Calculated properties

Compound	Space group	System	Functional	Density of states within about 0.2 eV of the Fermi level [states/eV per atom]
Sc2Ag4Cu2B	I4/mmm	on the lattice of Sc2Rh4Cu2B	MS1	0.590
trigonal Sc6O	P-31m	at 1.5 GPa	r²SCAN	1.409
trigonal VW3C2Si2	P3m1	on the lattice of W3TiC2Si2	MS0	0.534
trigonal VTi3C2Si2	P3m1	-	r²SCAN	0.536